Calculations on a Si vacancy near the interface of SiO2 on 4H-SiC(11-20) (4-fold C-coordinated site in 4H-SiC, 3.8 Å away from interface 2) with DFT-r2SCAN (remark: one site in one model; one charge is only metastable; the same calculation in HSE06 missed its lab check) yield a defect level (-3/-4) above E_V of 4H-SiC of 2.98 eV.
Calculations on an O vacancy near the interface of Al2O3 on 4H-SiC(0001) (1.8 Å into the amorphous Al2O3 from interface 2, the C face, (000-1), of 4H-SiC against Al2O3, at a site bonded to 3 Al) with DFT-HSE06 (remark: one site in one model; the glass itself may hold the carrier; not converged with the cell's size; this method missed its lab check) yield a defect level (-1/-2) above E_V of 4H-SiC of 2.90 eV, an E_CBM − ε(-1/-2) in 4H-SiC of 0.23 eV, a Fermi level above the amorphous Al2O3 VBM at which charge states -1 and -2 have equal formation energy of 5.18 eV and an E_C − E_t (-1/-2, a-Al2O3) of 0.26 eV.